Computed values

* Ag2NiPdO4 (P2/m): r2SCAN+U B/G 3.92, longitudinal wave velocity 5.16 km s⁻¹, shear wave velocity 2.25 km s⁻¹, Debye velocity 2.54 km s⁻¹, θ_D 327 K, minimum lattice thermal conductivity 1.0 W m⁻¹ K⁻¹
* Zr2FeRh (P4/mmm): r2SCAN (remark: metallic, and in good metals electrons carry most of the heat) B/G 3.03, longitudinal wave velocity 5.10 km s⁻¹, shear wave velocity 2.44 km s⁻¹, Debye velocity 2.74 km s⁻¹, θ_D 317 K, minimum lattice thermal conductivity 0.84 W m⁻¹ K⁻¹
* Ca2Zn3Ge (Pmc21): r2SCAN (remark: metallic, and in good metals electrons carry most of the heat) B/G 1.45, longitudinal wave velocity 4.76 km s⁻¹, shear wave velocity 2.85 km s⁻¹, Debye velocity 3.15 km s⁻¹, θ_D 343 K, minimum lattice thermal conductivity 0.78 W m⁻¹ K⁻¹
* Ta4Ru5Zn (P4/mmm): r2SCAN (remark: metallic, and in good metals electrons carry most of the heat) B/G 3.38, longitudinal wave velocity 4.93 km s⁻¹, shear wave velocity 2.27 km s⁻¹, Debye velocity 2.56 km s⁻¹, θ_D 307 K, minimum lattice thermal conductivity 0.86 W m⁻¹ K⁻¹
* YTi4Ru5 (P4/mmm): r2SCAN (remark: metallic, and in good metals electrons carry most of the heat) B/G 2.10, longitudinal wave velocity 6.15 km s⁻¹, shear wave velocity 3.32 km s⁻¹, Debye velocity 3.70 km s⁻¹, θ_D 443 K, minimum lattice thermal conductivity 1.1 W m⁻¹ K⁻¹
* La₂PdAg (P2₁/m, monoclinic): r2SCAN (remark: metallic, and in good metals electrons carry most of the heat) B/G 5.29, longitudinal wave velocity 3.12 km s⁻¹, shear wave velocity 1.21 km s⁻¹, Debye velocity 1.38 km s⁻¹, θ_D 136 K, minimum lattice thermal conductivity 0.34 W m⁻¹ K⁻¹
* Sr3Sn2As4 (P21/c): r2SCAN+rVV10 B/G 1.55, longitudinal wave velocity 4.06 km s⁻¹, shear wave velocity 2.39 km s⁻¹, Debye velocity 2.65 km s⁻¹, θ_D 256 K, minimum lattice thermal conductivity 0.52 W m⁻¹ K⁻¹
* C₁₃H₂₁ClO₄ (P1̄, triclinic): r2SCAN+rVV10 B/G 2.45, longitudinal wave velocity 3.57 km s⁻¹, shear wave velocity 1.83 km s⁻¹, Debye velocity 2.05 km s⁻¹, θ_D 300 K, minimum lattice thermal conductivity 0.97 W m⁻¹ K⁻¹